Simulation summary

ωB97M-V//ωB97X-D3(BJ) predicts that the gas-phase dissociation Te(SiMe3)2⁻ → Te(SiMe3) + SiMe3⁻ (remark: not checked against measurements; the ion is at best metastable) has a D(0 K) of 1.65 eV.

ωB97M-V//ωB97X-D3(BJ) predicts that the gas-phase release of a singly charged hydrogen cation from B2(OH)4⁺ to form HOB(OH)B(O)OH (parent molecule: tetrahydroxydiboron) (remark: not checked against measurements; the ion is at best metastable) has a D(0 K) of 8.46 eV.